DFT results

crystal & space group & case & functional & result \\
\hline
HfSeTe & C2/m & free-standing 2D crystal, 3-layer stack & DFT (r2SCAN) & IP 5.0 eV \\
Ti6Bi2P & P-62m & - & DFT-PBEsol & elastic stiffness constant C33 146.6 GPa; elastic stiffness constant C44 66.75 GPa; Hill-averaged Poisson ratio 0.320; longitudinal wave speed cL in a polycrystal 4.880 km s⁻¹; transverse elastic wave velocity in the polycrystal 2.508 km s⁻¹; Debye temperature from elastic wave velocities 320.9 K \\